Simulation summary

When GaAs (F-43m) is measured, the hole mass is 0.45 m_e (zincblende).
Task: estimate the G0W0@r2SCAN, with spin-orbit coupling where it matters, averaged at 300 K, over all directions result for zinc blende gallium arsenide (F-43m).
Answer: mean hole mass by G0W0 0.389 mₑ

Task: estimate the r2SCAN+rVV10 result for Y3Si4 (Cmcm).
Answer: net magnetic moment 0.00 μB/atom

Task: estimate the r²SCAN result for CdAg2 (C2/c).
Answer: volume 18.2 Å³/atom

Q: What does Boltzmann equation in the hybrid HSE06, with Zn's mass set to 27 give for ZnAl2O4 spinel (Fd-3m) (temperature: 300, grain: 20, mass of: Zn, mass: 27.0)?
A: The share of the lattice thermal conductivity that is tunnelling between modes at 300 K by the Boltzmann equation in HSE06, with one element's mass changed is 2.84 %, the share of the heat-carrying phonons' scattering that is by four-phonon collisions at 300 K by the Boltzmann equation in HSE06, with one element's mass changed is 2.6 %, the free path beyond which half of the heat is carried at 300 K by the Boltzmann equation in HSE06, with one element's mass changed is 109.1 nm, the lattice thermal conductivity along a at 300 K by the Boltzmann equation in HSE06, with one element's mass changed is 35.82 W/(m K), the lattice thermal conductivity along b at 300 K by the Boltzmann equation in HSE06, with one element's mass changed is 35.82 W/(m K) and the lattice thermal conductivity along c at 300 K by the Boltzmann equation in HSE06, with one element's mass changed is 35.82 W/(m K).

Task: estimate the HSE result for Al2Ba3N4 (Pnna).
Answer: volume 17.6 Å³/atom

Q: What does harmonic phonons in HSE06 (as a correction to r2SCAN's) give for X2-Sc2SiO5 (C2/c)?
A: The root-mean-square displacement of O along one axis at 298 K by HSE06 is 0.082 Å and the mean frequency of O's phonons by HSE06 is 481 cm⁻¹.

Q: What does HSE give for wulfenite (PbMoO4) (I41/a)?
A: The lattice thermal conductivity in its best direction at 300 K by the Boltzmann equation in HSE06 is 0.92 W/(m K).

Task: estimate the r²SCAN result for W2AgTmO8 (I-4).
Answer: bulk modulus 103 GPa